DFT results

## Ba3CaLa2N4 in Pm, at 4.5 GPa
BEEF-vdW results
calculated band gap: 0.00 eV